Computed values

ωB97M-V/C-PCM//B3LYP-D4 predicts that the aqueous cleavage of the In-N bond of InCl2(H2O)-NH2 (a cluster model of InN) by HF (3 further explicit waters, etchant at 1 mol/L, a path on which the metal first binds the new group) (remark: this method missed its lab check; includes the metal's uptake of water; the metal may hold too few waters) has a ΔG of the reactant complex vs. separated reactants (25 °C) of -43.3 kJ/mol, a first transition-state free energy referenced to the reactants at infinite separation (indium–fluorine bond formation, 25 °C) of -1.9 kJ/mol, a G_rel of the intermediate after coordination of a new non-water ligand to the metal and before bond cleavage (25 °C, reference: separated reactants) of -54.0 kJ/mol, a Gibbs free energy change ΔG on going from the separated reactants to the second TS (In–N scission) at 25 °C of 10.9 kJ/mol and a G(product complex) − G(separated reactants) at 25 °C of -21.1 kJ/mol.